First-principles data

Q: What does r²SCAN+rVV10 give for rhombohedral In$_2$Se$_2$Te (R3m)?
A: The cell volume per atom is 29.2 Å^3/atom.